First-principles data

* Cd8S5SeTe2 (Pmm2), As substituting for Te, 1 in 4: HLE16 (remark: doubtful) total magnetization of the cell 0.998 μ_B, largest on-site spin moment 0.334 μ_B
* Cs2Na2LiBr5 (C2/m): DFT-HSE06 (remark: doubtful: the cell and its end members may not have kept one structure) alloy formation enthalpy from the C2/m parent compounds Cs2Li3Br5 and Cs2Na3Br5 35.92 meV atom⁻¹